DFT results

With r2SCAN, we obtain for PdCd in Pm-3m, cubic a ΔE_f of -0.45 eV atom⁻¹.

With r2SCAN, we obtain for NdNi4Ga6 in P-6m2, hexagonal a ΔE_f of -0.47 eV atom⁻¹.

Calculations on Cs2NaRhF6 in Fm-3m with r2SCAN+rVV10 yield a ΔE_f of -2.69 eV atom⁻¹.

Calculations on CaNi6Zn6 in Immm, orthorhombic with r2SCAN yield a ΔE_f of -0.23 eV atom⁻¹.

With HSE06, we obtain for Sr2Si5N8 in Pmn2_1, orthorhombic a ΔE_f of -1.27 eV atom⁻¹.

With r2SCAN, we obtain for CsBaFe4As4 in Cmmm, orthorhombic a ΔE_f of -0.51 eV atom⁻¹.

With r2SCAN+rVV10, we obtain for HfRh4In3 in P4/mmm, tetragonal a ΔE_f of -0.71 eV atom⁻¹.

With r2SCAN, we obtain for Li3Ag in Fm-3m, cubic a ΔE_f of -0.11 eV atom⁻¹.

With HSE06, we obtain for La7Ta8SbO8N16 in P1, triclinic a ΔE_f of -1.90 eV atom⁻¹.

With r2SCAN, we obtain for Mg2Pt5Ge in Pbam a ΔE_f of -0.74 eV atom⁻¹.

Calculations on LuCuS2 in P3m1 with r2SCAN yield a ΔE_f of -1.56 eV atom⁻¹.

With r2SCAN+rVV10, we obtain for K2HfI6 in C2/m, monoclinic a ΔE_f of -1.34 eV atom⁻¹.